First-principles data

* H3PO4-mediated scission of the Si–O bond of Si(CF3)(OH)2-OSiH3, a cluster model of a low-κ film or a silane monolayer, in water, 3 further explicit waters, etchant at 1 mol/L, associative path: ωB97M-V/C-PCM//B3LYP-D4 (remark: this method missed its lab check) Gibbs free energy of the reactant complex relative to the separated reactants at 25 °C 20.8 kJ/mol, Gibbs free energy change at 25 °C from the separated reactants to transition state 1 (Si-O bond-forming step) 41.0 kJ/mol, free energy of intermediate 1 (adduct) at 25 °C with respect to the separated reactants 32.4 kJ/mol, Gibbs free energy of the second intermediate (adduct) relative to the separated reactants at 25 °C 42.7 kJ/mol, G_rel of the 3rd TS (Si-O bond-breaking step, T = 25 °C, zero at isolated reactants) 48.9 kJ/mol, Gibbs energy ΔG of the post-reactive complex relative to the reactants at infinite separation (25 °C) 26.0 kJ/mol
* the aqueous oxidation of the Ge-Ge bond of Ge(OH)2F-GeH3 (a cluster model of germanium) by peracetic acid, 3 further explicit waters, etchant at 1 mol/L, multistep oxidation: LC-ωPBE-D3(BJ)/SMD//B3LYP-D4 (remark: this method missed its lab check) Gibbs free energy of the reactant complex relative to the separated reactants at 25 °C 17.7 kJ/mol, Gibbs activation energy ΔG‡ of TS1 measured from the separate reactants (2 H transfers with formation of the Ge-O bond, 25 °C) 62.9 kJ/mol, free energy of intermediate 1 (adduct) at 25 °C with respect to the separated reactants 37.3 kJ/mol, ΔG of TS2 vs. separated reactants (Ge–O formation, 25 °C) 61.8 kJ/mol, Gibbs free energy of the second intermediate (adduct) relative to the separated reactants at 25 °C 53.2 kJ/mol, Gibbs energy of the third transition state relative to the separated reactants (Ge-O forms, Ge-Ge breaks and O-O breaks, 25 °C) 133.0 kJ/mol
* the aqueous cleavage of the In-As bond of In(OH)2(H2O)-AsH2 (a cluster model of InAs) by water, 1 further explicit water, in pure water, hydrolysis: PBE0-D3(BJ)/SMD//B3LYP-D4 (remark: this method missed its lab check; includes the metal's uptake of water; the metal may hold too few waters) Gibbs free energy of the reactant complex relative to the separated reactants at 25 °C -7.4 kJ/mol, Gibbs energy of TS1 with respect to the separated reactants at 25 °C, step with 3 H transfers 87.6 kJ/mol, free energy ΔG of the uncleaved intermediate (no group other than water added to the metal) measured from the separate reactants at 25 °C 54.9 kJ/mol, relative free energy of TS2 at 25 °C (In-As cleavage, separated reactants taken as zero) 73.0 kJ/mol
* aqueous cleavage of the Si-O bond of Si(OH)3-OGe(OH)3 (a cluster model of SiGe's oxide) by two HF, 3 further explicit waters, etchant at 1 mol/L, its parts already together, associative path: ωB97M-V/SMD//B3LYP-D4 (remark: this method missed its lab check) Gibbs free energy of the reactant complex relative to the separated reactants at 25 °C 23.3 kJ/mol, Gibbs free energy change at 25 °C from the separated reactants to transition state 1 (Si-F bond-forming step) 51.0 kJ/mol, free energy of the adduct intermediate relative to the isolated reactants at 25 °C 30.7 kJ/mol, ΔG_TS2 (Si-O breaking + H transfer, T = 25 °C, relative to the free reactants) 37.5 kJ/mol, Gibbs energy ΔG of the post-reactive complex relative to the reactants at infinite separation (25 °C) -1.6 kJ/mol
* breaking of the Ga-N bond in a cluster model of GaN, Ga(OH)2(H2O)-NHGa(OH)2(H2O), on reaction with HCl in the aqueous phase, 3 further explicit waters, etchant at 1 mol/L, its parts already together, a path on which the metal first binds the new group: ωB97M-V/C-PCM//B3LYP-D4 (remark: this method missed its lab check; includes the metal's uptake of water; the metal may hold too few waters; forms with a further bridge, which can be much lower, were left out) Gibbs free energy of the reactant complex relative to the separated reactants at 25 °C -37.8 kJ/mol
* aqueous cleavage of the Si-C bond of SiF3-C2H5 (a cluster model of a low-k film, as made or after a plasma) by HF, 3 further explicit waters, etchant at 1 mol/L, associative path: ωB97M-V/SMD//B3LYP-D4 (remark: this method missed its lab check) Gibbs free energy of the reactant complex relative to the separated reactants at 25 °C 30.8 kJ/mol, free energy of TS1 (Si–F formation with H transfer) relative to the isolated reactants at 25 °C 38.7 kJ/mol, free energy of the adduct intermediate relative to the isolated reactants at 25 °C 25.0 kJ/mol, Gibbs energy of the second transition state relative to the separated reactants (Si-O forms, Si-C breaks and 2 H transfers, 25 °C) 136.5 kJ/mol, Gibbs energy ΔG of the post-reactive complex relative to the reactants at infinite separation (25 °C) -73.4 kJ/mol
* the aqueous oxidation of the Si-Si bond of SiH(SiH3)(OH)-SiH3 (a cluster model of silicon) by H2SO5, 3 further explicit waters, etchant at 1 mol/L, its parts already together, multistep oxidation: r2SCAN-D4/SMD//B3LYP-D4 (remark: this method missed its lab check) Gibbs free energy of the reactant complex relative to the separated reactants at 25 °C 15.0 kJ/mol, free energy of TS1 (Si–O formation with H transfer) relative to the isolated reactants at 25 °C 58.2 kJ/mol, free energy of the adduct intermediate relative to the isolated reactants at 25 °C 39.4 kJ/mol, Gibbs energy of the second transition state relative to the separated reactants (2 Si-O bonds form, Si-Si breaks, O-O breaks and H transfer, 25 °C) 47.4 kJ/mol, Gibbs energy ΔG of the post-reactive complex relative to the reactants at infinite separation (25 °C) -502.0 kJ/mol
* aqueous GeH2(SiH3)-SiH3 + HF2⁻ reaction (Ge–Si cleavage, SiGe cluster model), 1 further explicit water, etchant at 1 mol/L, direct path with no adduct: r2SCAN-D4/SMD//B3LYP-D4 (remark: this method missed its lab check; with so few waters the separated reactants lie too high, so the etchant seems too reactive) Gibbs free energy of the reactant complex relative to the separated reactants at 25 °C 30.4 kJ/mol, Gibbs energy of the transition state relative to the separated reactants (Si-F forms, Ge-F forms, Ge-Si breaks and H transfer, 25 °C) 152.8 kJ/mol, Gibbs energy ΔG of the post-reactive complex relative to the reactants at infinite separation (25 °C) 29.7 kJ/mol
* breaking of the Y-O bond in a cluster model of Y2O3, Y(OH)F(H2O)-OY(OH)2(H2O), on reaction with H3PO4 in the aqueous phase, 3 further explicit waters, etchant at 1 mol/L, a path on which the metal first binds the new group: LC-ωPBE-D3(BJ)/SMD//B3LYP-D4 (remark: this method missed its lab check; includes the metal's uptake of water; the metal may hold too few waters; forms with a further bridge, which can be much lower, were left out) Gibbs free energy of the reactant complex relative to the separated reactants at 25 °C -140.8 kJ/mol, Gibbs free energy change at 25 °C from the separated reactants to transition state 1 (Y-O bond-forming step) -132.3 kJ/mol, relative free energy ΔG of IM1 at 25 °C (bond still intact, new ligand other than water at the metal centre, separated reactants taken as zero) -172.2 kJ/mol, ΔG of TS2 vs. separated reactants (Y–O formation, 25 °C) -162.0 kJ/mol
* aqueous reaction Si(NH2)2(OH)-N(SiH3)2 + HF + H3PO4 (Si–N cleavage, silicon nitride cluster model), 3 further explicit waters, etchant at 1 mol/L, its parts already together, associative path: LC-ωPBE-D3(BJ)/SMD//B3LYP-D4 (remark: this method missed its lab check) Gibbs free energy of the reactant complex relative to the separated reactants at 25 °C -7.2 kJ/mol, free energy of intermediate 1 (adduct) at 25 °C with respect to the separated reactants -31.8 kJ/mol, free energy at 25 °C of the second activated complex (2 hydrogen transfers) relative to the sum of the individual reactant free energies -13.8 kJ/mol, Gibbs free energy of the second intermediate (adduct) relative to the separated reactants at 25 °C -69.3 kJ/mol, free energy of TS3 with respect to the isolated reactants at 25 °C for Si–F bond formation with 2 hydrogen transfers -27.1 kJ/mol, relative Gibbs energy of intermediate 3 (adduct, 25 °C, separated reactants = 0) -102.8 kJ/mol
* silicon cluster SiH2(SiH3)-H: Si-H cleavage by aqueous OH⁻ with N(CH3)4⁺, 3 further explicit waters, etchant at 1 mol/L, its parts already together, associative path: ωB97M-V/C-PCM//B3LYP-D4 (remark: this method missed its lab check) Gibbs free energy of the reactant complex relative to the separated reactants at 25 °C 35.7 kJ/mol, Gibbs free energy change at 25 °C from the separated reactants to transition state 1 (Si-O bond-forming step) 36.7 kJ/mol, free energy of the adduct intermediate relative to the isolated reactants at 25 °C 18.1 kJ/mol, free energy of the second transition state (Si–H bond breaking and hydrogen transfer) with respect to the isolated reactants at 25 °C 63.8 kJ/mol, Gibbs energy ΔG of the post-reactive complex relative to the reactants at infinite separation (25 °C) -69.8 kJ/mol
* Si–H hydrolysis step for SiH2(SiH3)-H in water, facilitated by H3PO4 (silicon cluster model), 3 further explicit waters, etchant at 1 mol/L, direct path with no adduct: PBE0-D3(BJ)/SMD//B3LYP-D4 (remark: this method missed its lab check) Gibbs free energy of the reactant complex relative to the separated reactants at 25 °C 31.3 kJ/mol, ΔGTS relative to the free reactants at 25 °C (Si–O formed, Si–H broken, 3 H transferred) 126.3 kJ/mol, Gibbs energy ΔG of the post-reactive complex relative to the reactants at infinite separation (25 °C) -22.9 kJ/mol
* aqueous InCl2(H2O)-NHIn(OH)2(H2O) + OH⁻ reaction (In–N cleavage, InN cluster model), 3 further explicit waters, etchant at 1 mol/L, hydrolysis: r2SCAN-D4/SMD//B3LYP-D4 (remark: this method missed its lab check; includes the metal's uptake of water; the metal may hold too few waters; forms with a further bridge, which can be much lower, were left out) Gibbs free energy of the reactant complex relative to the separated reactants at 25 °C -69.0 kJ/mol, G(TS) − ΣG(isolated reactants) for In–N bond cleavage at 25 °C -13.2 kJ/mol, Gibbs energy ΔG of the post-reactive complex relative to the reactants at infinite separation (25 °C) -83.7 kJ/mol
* the aqueous cleavage of the Sn-O bond of Sn(OH)3-OSn(OH)3 (a cluster model of SnO2) by HF with H3O⁺, 3 further explicit waters, etchant at 1 mol/L, its parts already together, a path on which the metal first binds the new group: LC-ωPBE-D3(BJ)/SMD//B3LYP-D4 (remark: this method missed its lab check; includes the metal's uptake of water; the metal may hold too few waters; forms with a further bridge, which can be much lower, were left out) Gibbs free energy of the reactant complex relative to the separated reactants at 25 °C -113.0 kJ/mol, Gibbs activation energy ΔG‡ of TS1 measured from the separate reactants (2 H transfers with formation of the Sn-F bond, 25 °C) -75.7 kJ/mol, Gibbs energy ΔG of the post-reactive complex relative to the reactants at infinite separation (25 °C) -127.2 kJ/mol
* NH3-promoted Si–N hydrolysis of the silicon nitride model cluster Si(NHSiH3)2(NH2)-NHSiH3 in water, 3 further explicit waters, etchant at 1 mol/L, associative path: ωB97M-V/SMD//B3LYP-D4 (remark: this method missed its lab check) Gibbs free energy of the reactant complex relative to the separated reactants at 25 °C 22.2 kJ/mol, free energy of TS1 (Si–O formation with H transfer) relative to the isolated reactants at 25 °C 66.5 kJ/mol, free energy of intermediate 1 (adduct) at 25 °C with respect to the separated reactants 65.8 kJ/mol, relative Gibbs energy of TS2 (hydrogen transfer, 25 °C, separated reactants as zero) 69.9 kJ/mol, Gibbs free energy of the second intermediate (adduct) relative to the separated reactants at 25 °C 9.4 kJ/mol, ΔG‡ for H transfer via TS3 measured from the separated reactants at 25 °C 64.0 kJ/mol
* aqueous cleavage of the Si-N bond of SiCl(OH)2-NHSiH3 (a cluster model of nitride with leftover Cl) by HF with H3PO4, 3 further explicit waters, etchant at 1 mol/L, its parts already together, associative path: PBE0-D3(BJ)/SMD//B3LYP-D4 (remark: this method missed its lab check) Gibbs free energy of the reactant complex relative to the separated reactants at 25 °C 8.7 kJ/mol, free energy of intermediate 1 (adduct) at 25 °C with respect to the separated reactants 43.5 kJ/mol, Gibbs free energy of the second intermediate (adduct) relative to the separated reactants at 25 °C 14.3 kJ/mol, free energy of TS3 with respect to the isolated reactants at 25 °C for Si–F bond formation with 2 hydrogen transfers 50.5 kJ/mol, relative Gibbs energy of intermediate 3 (adduct, 25 °C, separated reactants = 0) -11.4 kJ/mol, ΔG(TS4) vs. separated reactants (Si–O cleavage, 25 °C) 32.9 kJ/mol